According to HSE06 on r2SCAN geometries, an O atom (bonded to 3 Ga; 3.32 Å from the defect) at an O vacancy (charge 0; the missing O was bonded to 1 In, 1 Ga and 2 Zn; nearest metals In at 1.7 Å, Zn at 1.9 Å, Zn at 2.1 Å, Ga at 2.6 Å and In at 3.3 Å) in InGaZnO4 in the amorphous phase (remark: such values missed their lab check; a learned potential made the glass) has a ¹⁷O quadrupolar coupling constant C_Q of 5.20 MHz.